formula  symmetry  case  method  remark  isotropic ²⁹Si hyperfine coupling a [MHz]  axial ²⁹Si hyperfine coupling b (A∥ = a + 2b) [MHz]
α-quartz SiO2  P3221  interstitial H, charge 0, spin 1/2, about C2 symmetry, nucleus: Si with 4 O at 1.61 to 1.62 Å, 2.47 Å from the atom with the most spin, mean of 2 alike  HSE06  this charge is never the stable one; the isotropic part lacks core polarization  3.85  -0.60